Computed values

Within HSE06, gold in an interstitial position (Au$_{i}$) in low quartz (SiO$_{2}$) (charge 0, spin 1/2, about C1 symmetry, nucleus: O with 2 Si at 1.61 to 1.62 Å, 3.1 Å from the atom with the most spin) (remark: this charge is never the stable one) is found to have an isotropic ¹⁷O hyperfine coupling a of -10.3 MHz, an axial ¹⁷O hyperfine coupling b (A∥ = a + 2b) of -1.92 MHz, a quadrupole coupling eQVzz/h of ¹⁷O of -5.52 MHz, a field-gradient asymmetry η of 0.13, a net spin on the atom (in its Voronoi cell) of 0.019 electrons and a net s spin on the atom (in its PAW sphere) of 0.001 electrons.
A titanium–vacancy defect pair (TiHf–VO) in monoclinic HfO$_{2}$ (charge -1, spin 1/2, on the O site with 3 Hf at a mean 2.08 Å, about C1 symmetry, nucleus: O with 2 Hf at 2.02 to 2.03 Å and 1 Ti at 2.06 Å, 2.06 Å from the atom with the most spin) was studied in r2SCAN on HSE06 geometries (remark: in a test radical the isotropic part was over 25% off the all-electron value), where its isotropic ¹⁷O hyperfine coupling a equals 4.74 MHz and its axial ¹⁷O hyperfine coupling b (A∥ = a + 2b) equals -1.81 MHz.